Simulation summary

Calculations on Ba on K's site in KNaLaNbO5 (P4/nmm) with r2SCAN with HSE06 band edges (remark: further charges may be stable) yield a classical barrier for nonradiative hole capture in charge state 0 of 2.15 eV.
Calculations on the point defect Te_O in Rb₅LiO₂Te (P4/mmm) with r2SCAN+rVV10 with HSE06 band edges yield a configuration-coordinate crossing-point barrier for electron capture by the +1 charge state of 0.24 eV and a peak emission energy Eem for electron capture at charge +1 (if radiative) of 0.79 eV.
Calculations on a substitutional vanadium impurity at the In site in Ra₂In₂O₅ (Ima2) (4b position, fractional coordinates 0.25, 0.56, 0.02) with r2SCAN with HSE06 band edges (remark: further charges may be stable) yield a classical barrier for nonradiative hole capture in charge state +1 of 0.18 eV and an emission peak energy for radiative hole capture in charge state +1 of 0.79 eV.
With r2SCAN with HSE06 band edges, we obtain for the point defect Oᵢ in RbYO₂ (R-3m) (remark: further charges may be stable) a classical barrier for nonradiative hole capture in charge state -2 of 0.60 eV.
Calculations on the point defect Nb_Hf in BaHfSi₃O₉ (P-6c2) with r2SCAN with HSE06 band edges yield a classical barrier for nonradiative hole capture in charge state 0 of 2.14 eV.
With r2SCAN with HSE06 band edges, we obtain for the point defect W_Ta in Bi₃TaO₇ (P-1) (1b position, fractional coordinates 0, 0, 0.5) (remark: further charges may be stable) a classical barrier for nonradiative hole capture in charge state 0 of 1.31 eV.
With r2SCAN with HSE06 band edges, we obtain for the point defect Nb_Ti in HfTiO₄ (I4₁/a) (remark: further charges may be stable) a classical barrier for nonradiative hole capture in charge state 0 of 4.12 eV.
With r2SCAN+rVV10 with HSE06 band edges, we obtain for F on O's site in C3H3InO6 (P63) (site 6c at 0.02 0.58 0.76) a classical barrier for nonradiative hole capture in charge state 0 of 0.23 eV.